DFT results

1. rupture of the Si–N linkage upon H2PO4⁻ attack on Si(NH2)(OH)2–NHSiH3 (a molecular model of silicon nitride) in aqueous media, associative pathway, 3 additional explicit waters, etchant concentration 1 mol/L: ωB97M-V/SMD//B3LYP-D4 (remark: this method missed its lab check; the change with temperature is unreliable; probably overstates the barrier, as another protonated group would leave first; ωB97M-V's Si-N barriers are far below those from measured etch rates) ΔG‡ at 80 °C (maximum rise in G from the reactants or any prior minimum) 39.4 kJ/mol, lg(k/s⁻¹) per bond from Eyring theory at 80 °C and c(etchant) = 1 mol/L 7.0, ΔG‡ at 160 °C (maximum rise in G from the reactants or any prior minimum) 50.6 kJ/mol, lg(k/s⁻¹) per bond from Eyring theory at 160 °C and c(etchant) = 1 mol/L 6.9